DFT results

Q: What does LAK on r2SCAN geometries give for an O atom (bonded to 2 Ga and 1 Zn; 3.86 Å from the defect) at interstitial H (charge -1; as a hydroxyl; nearest metals Zn at 2.2 Å, Ga at 2.2 Å, Ga at 2.6 Å, Zn at 2.8 Å and In at 3.1 Å) in amorphous InGaZnO4 (remark: such values missed their lab check; a learned potential made the glass; metals trap two of the electrons, and in HSE06 such forms are almost never as stable as charge +1; includes a lasting rearrangement of the glass)?
A: The ¹⁷O C_Q is 4.38 MHz.